{"compound": "otherwise unpassivated Ge(001)-(2×1)", "system": "reaction Cl* + H* → HCl(g) (recombinative desorption) at facing atoms of two dimer rows (Ge-Cl and Sn-H), periodic surface cell, 2.56 nm²", "method": "r2SCAN+rVV10", "Cl-H distance at the transition state (a bond that the reaction forms) [Å]": 1.58, "Sn-H distance at the transition state (a bond that the reaction breaks) [Å]": 2.06, "Ge-Cl distance at the transition state (a bond that the reaction breaks) [Å]": 2.54, "lower bound on the transition state's imaginary frequency [cm-1]": 619}